| Crystal | Symmetry | Case | Theory | Seebeck coefficient with 10¹⁹ holes per cm³ at 300 K by AMSET [μV/K] | Peak power factor with holes at 300 K by AMSET [μW/(cm K²)] | Peak power factor with holes at 300 K by AMSET along the best axis [μW/(cm K²)] | Ratio of the best axis's peak power factor with holes at 300 K by AMSET to the worst axis's at that doping | Peak figure of merit with holes at 300 K for an assumed lattice |
|---|---|---|---|---|---|---|---|---|
| TlBiTe2 | R3m | temperature: 300, bands: hse06, carriers: holes, doping: 19 | AMSET without the carriers' screening of phonons (r²SCAN's bands fitted to HSE06's, with spin-orbit coupling) | 197 | 18.7 | 20.4 | 1.3 | 0.31 |